Computed values

Within DFT (r2SCAN), BaCaSc$_2$F$_{10}$ in #139 is found to have a slope of E$_g$ versus pressure of 27.2 meV/GPa, a calculated band-gap deformation potential dE_g/d ln V of -2.91 eV, a calculated hydrostatic deformation potential of the lowest direct gap (dE/d ln V) of -3.25 eV and an incompressibility K of 107 GPa.
huangite (CaAl$_6$(SO$_4$)$_4$(OH)$_{12}$) was studied in r2SCAN+rVV10, where its slope of E$_g$ versus pressure equals 73.2 meV/GPa, its calculated band-gap deformation potential dE_g/d ln V equals -4.70 eV and its incompressibility K equals 64.2 GPa.
Within DFT (r2SCAN), BiHP$_4$O$_{12}$ in #2 is found to have a slope of E$_g$ versus pressure of 35.8 meV/GPa, a calculated band-gap deformation potential dE_g/d ln V of -1.10 eV, a calculated hydrostatic deformation potential of the lowest direct gap (dE/d ln V) of -1.38 eV and an incompressibility K of 30.6 GPa.
Within DFT (r2SCAN), Li$_2$CdSiS$_4$ in #31 is found to have a slope of E$_g$ versus pressure of 78.3 meV/GPa, a calculated band-gap deformation potential dE_g/d ln V of -3.43 eV, a calculated hydrostatic deformation potential of the lowest direct gap (dE/d ln V) of -3.88 eV and an incompressibility K of 43.8 GPa.